compound, space group, system, method, remark, germanium-73 quadrupole coupling constant (QCC) [MHz], net unpaired spin inside the atomic Voronoi polyhedron [electrons]
rutile GeO2, P42/mnm, "Al on Ge's site next to a vacancy of O, charge 0, spin 1/2, about C2v symmetry, nucleus: Ge with 6 O at 1.86 to 1.93 Å, 3.41 Å from the atom with the most spin", PBEsol on HSE06 geometries, this charge is never the stable one, 12.6, 0.021